We ran r2SCAN+U on VP2O7 in No. 15 (remark: the magnetic order is undecided) and found that its net moment is 0.00 μB per atom.

When ZnTe2O6 in Pbcn is calculated with hybrid DFT (HSE06), the net moment is 0.00 μB per atom.

When Sc5AsS4 in No. 71 is calculated with r2SCAN+rVV10, the net moment is 0.00 μB per atom.

We ran DFT (r2SCAN) on BaMg27B48 in No. 189 and found that its net moment is 0.00 μB per atom.

We ran r2SCAN+U on Rb5AgPu6Cl36 in No. 146 (remark: the magnetic order is undecided) and found that its net moment is 0.12 μB per atom.

When Pt3Rh6Se16 in No. 2 is calculated with r2SCAN+rVV10, the net moment is 0.00 μB per atom.

We ran DFT (r2SCAN) on ordered Na2LiO5S in No. 139 and found that its net moment is 0.00 μB per atom.

When CaHfN2 in No. 194 is calculated with DFT (r2SCAN), the net moment is 0.00 μB per atom.